formula	symmetry	functional	mean altermagnetic splitting in HSE06 [eV]
TcCrI6	P4_2/m	a test of r²SCAN+rVV10's magnetic order (no splitting calculated)	0.000
2H-barium manganese trioxide	P6_3/mmc	a test of r²SCAN+U's magnetic order (no splitting calculated)	0.000